crystal  space group  system  method  remark  result
the reaction Pt(MeCp)(CH3)2* → Pt(MeCp)(CH3)* + CH3* on Pt(111)  -  -  harmonic transition-state theory on RPBE//rev-vdW-DF2  -  log10 k_fwd (s⁻¹) at 200 °C 3.8; log10 k_fwd (s⁻¹) at 300 °C 5.4; log10 k_fwd (s⁻¹) at 400 °C 6.5; log10 of the backward rate constant in site⁻¹ s⁻¹ at 300 °C and unit coverages 1.8
pristine Ru(0001)  -  reaction [C4H7O2]* + Hf(NMe2)4 → NMe2* + [C4H7O2]Hf(NMe2)3* (Hf(NMe2)4 = tetrakis(dimethylamido)hafnium) at a full inhibitor layer of butanoic acid (bound by nPrCOOH → C4H7O2* + ½ H2; 6.3 per nm²), less one molecule per cell,, 1.57 nm² supercell, gas pressure 10 Pa  transition-state theory on r²SCAN+rVV10  not checked against measurements; from a constrained structure, not a true saddle; with estimated vibrations  log₁₀ of the Arrhenius prefactor for the surface reaction starting from the adsorbed state, in s⁻¹, at 250 °C 8.6; log10 k_fwd (k_fwd in s⁻¹, adsorbed reactant) at 250 °C -45.1
a-InZnO (In:Zn = 1:1)  -  O atom (neighbours Zn at 1.94 Å (which has 4 O), Zn at 1.97 Å (4 O), In at 2.13 Å (6 O); 2.43 Å from the defect) at an O vacancy (charge +2; the missing O was bonded to 4 In; nearest metals In at 2.1 Å, In at 2.3 Å, In at 2.3 Å, In at 2.6 Å and Zn at 3.0 Å), broadened by 1 eV, energy scale aligned to the experimental peak of ZnO  r²SCAN with a full core hole  such values missed their lab check; a learned potential made the glass  leading-edge position of the O K-edge XAS at σ_abs = 0.25 Mb 531.12 eV; O K-edge XAS centroid (528–548 eV) 538.18 eV; E_peak (O K-edge XAS, peak 1 of 3) 533.4 eV; O K-edge NEXAFS peak energy (2nd peak out of 3) 535.3 eV; position of the 3rd of 3 oxygen K-edge X-ray absorption peaks 537.7 eV
the gas-phase reaction Y(OEt)3 + NH3 → Y(NH2)(OEt)2 + EtOH  -  -  transition-state theory on r²SCAN-D4//PBE0-D3(BJ)  not checked against measurements; the saddle lies below the separated products; the reactants first form a complex; the barrier from the reactants' complex may be much higher  lg(k′/s⁻¹) at 200 °C and 100 Pa coreactant partial pressure, pseudo-first-order -1.0; lg(k′/s⁻¹) at 300 °C and 100 Pa coreactant partial pressure, pseudo-first-order 0.6; lg(k′/s⁻¹) at 400 °C and 100 Pa coreactant partial pressure, pseudo-first-order 1.7
the reaction SiHI3* → SiHI2* + I* on Si-terminated NiSi2(111)  -  -  optB88-vdW//rev-vdW-DF2  not checked against measurements  reaction energy relative to isolated adsorbed species, without coadsorbate interactions -1.14 eV
amorphous indium gallium zinc oxide with an atomic ratio of In:Ga:Zn = 4:2:3  -  Zn atom (bonded to 4 O at 1.91 to 2.10 Å), defect-free, melt-quenched sample 3  r²SCAN with semicore states  such values missed their lab check; a learned potential made the glass  ⁶⁷Zn quadrupolar coupling constant C_Q -26.5 MHz
Ru-Al compound RuAl  No. 221  suspended (100)-oriented film, 0.75 nm in thickness,, 5 atomic layers, Al-terminated on both sides, ordered Cl adlayer of 5.6 atoms/nm² on the top surface, T = 300 K, transport along [011]  PBEsol on rescaled r²SCAN geometries  not checked against measurements  ballistic electrical conductance per unit transverse length 6.01 G₀/nm; ballistic conductance per unit area 0.626 ×10¹⁵ S/m²; per-area ballistic conductance ratio (G/A)/(G/A)_bulk 0.457; conductivity relative to bulk at the same constant relaxation time 0.440; ballistic conductance relative to the clean film along the same crystal direction 1.29
glassy In2O3  -  O atom (bonded to 4 In; 3.05 Å from the defect) at an O vacancy (charge +2; the missing O was bonded to 3 In; nearest metals In at 2.5 Å, In at 2.7 Å, In at 2.8 Å, In at 2.9 Å and In at 3.6 Å)  r2SCAN meta-GGA  such values missed their lab check; a learned potential made the glass  ¹⁷O NMR quadrupolar coupling parameter C_Q -1.28 MHz; asymmetry η_Q of the quadrupole coupling tensor 0.53
Si(100)-(2×1), with one Cl on each dimer atom  -  etch step (*Si)2(*SiCl)Si• + CH3F(g) → (*Si)2(*SiCl)SiF + CH3(g) (the dangling bond taking F from CH3F), 1.18 nm² cell  rev-vdW-DF2//r²SCAN+rVV10  not checked against measurements  pre-reaction adsorption energy (negative = favorable) -0.21 eV; E(separated products) − E(separated reactants) -0.70 eV; final-state energy relative to the separated reactants (products still adsorbed) -0.81 eV; energy required to desorb the volatile reaction product 0.11 eV
amorphous indium gallium zinc oxide with an atomic ratio of In:Ga:Zn = 1:3:6  -  Zn atom (neighbours O at 1.95, 2.02, 2.13 and 2.32 Å; H at 1.62 Å; nearest metal Ga at 2.76 Å; 1.62 Å from the defect) at an O vacancy holding one H (charge -1; as H on metal; the missing O was bonded to 2 Ga and 1 Zn; nearest metals Ga at 1.8 Å, Zn at 2.0 Å, Ga at 2.4 Å, Zn at 2.5 Å and Zn at 3.1 Å)  LAK on r²SCAN geometries  such values missed their lab check; a learned potential made the glass; it may ionize in a larger cell; metals trap two of the electrons, and in HSE06 such forms are almost never as stable as charge +1; the sign means little, as η is near 1  ⁶⁷Zn quadrupolar coupling constant C_Q 18.9 MHz; asymmetry η_Q of the quadrupole coupling tensor 0.97
the gas-phase dissociative ionization e⁻ + SiHFClBr → SiFClBr⁺ + H + 2 e⁻  -  -  ωB97M-V//ωB97X-D3(BJ)  not checked against measurements  thermochemical threshold at 0 K 11.90 eV
aqueous cleavage of the Si-Si bond of Si(AsH2)(SiH3)(OH)-SiH3 (a cluster model of silicon with arsenic) by water  -  direct reaction in pure water with 3 more waters included explicitly, no intermediate adduct  r²SCAN-D4/SMD//B3LYP-D4  this method missed its lab check; in ωB97M-V/SMD it lies below a neighboring minimum, so is no barrier from that side  G(TS2, 3 H transfers) − G(separated reactants) at 25 °C 77.9 kJ/mol